clean (111) surface of aluminum, surface Al atom (bonded to 7 Al, and to C of the adsorbate; 0.3 Å above the adsorbate-free surface's top heavy atom) beside the adsorbed product of the step RuCp2 → Ru(C5H5)* + C5H5*, coverage 0.91 per nm² | PBEsol ΔSCF on r2SCAN+rVV10 geometries (remark: its lab check passed, but had no case like this; the product may have lower forms) | E_B(Al 2p3/2) (E_F = 0, calibrated to one experimental line) 73.02 eV | ΔBE(Al 2p3/2) vs. the substrate peak 0.38 eV
AlN (0001) face with adsorbed fluorine (F/top-layer Al atomic ratio = 0.75), surface Al atom (bonded to 3 N and F; 1.8 Å below the adsorbate-free surface's top heavy atom; one of 2 alike) beside intact adsorbed NH3, coverage 1.00 per nm² | PBEsol ΔSCF on r2SCAN+rVV10 geometries (remark: its lab check passed, but had no case like this; the slab has an unscreened polarization field; the slab's own field lowers the top's lines by roughly 0.55 eV against the substrate's; its calibration, in a metal, may not carry over; a bond of the surface opens) | binding energy E_b of the aluminum 2p3/2 level with respect to the vacuum level of the surface without adsorbates (calibrated to one measured line) 80.73 eV
bare amorphous Al2O3, surface Al atom (bonded to 4 O, and to Cl of the adsorbate; 1.0 Å below the adsorbate-free surface's top heavy atom) beside intact adsorbed TiCl4, coverage 0.90 per nm² | PBEsol ΔSCF on r2SCAN+rVV10 geometries (remark: its lab check passed, but had no case like this; one small patch, and a learned potential made the glass; its calibration, in a metal, may not carry over; at best metastable, as a reacted form is lower) | binding energy E_b of the aluminum 2p3/2 level with respect to the vacuum level of the surface without adsorbates (calibrated to one measured line) 80.26 eV
F–Si(100)(2×1) with one Si–F bond per dimer atom, Al atom (bonded to 2 C and Cl, and to F of the surface) of intact adsorbed AlMe2Cl, coverage 0.85 per nm² | r2SCAN ΔSCF on r2SCAN+rVV10 geometries (remark: its lab check passed, but had no case like this; its calibration, in a metal, may not carry over; at best metastable, as a reacted form is lower) | binding energy E_b of the aluminum 2p3/2 level with respect to the vacuum level of the surface without adsorbates (calibrated to one measured line) 79.54 eV